Calculated properties

- CeTeO₅ [C2/c]: DFT (r2SCAN) density ρ 5.82 g/cm³, decomposition energy (negative if stable) -23 meV atom⁻¹, E_coh 5.07 eV/atom
- Ag₅Se₃ [P1̄]: r²SCAN+rVV10 formation energy from the elements -0.1 eV/atom
- Cu₉Se₈ [R3m]: r²SCAN+rVV10 density ρ 6.11 g/cm³, decomposition energy (negative if stable) 24 meV atom⁻¹, E_coh 3.62 eV/atom, N(E_F) 0.73 per eV per atom
- SrAl2O4 [P21]: a search for hops corrected in HSE06 (with a learned potential, which alone relaxed some or all structures) HSE06 migration barrier of interstitial Cu along the lowest-energy path 1.38 eV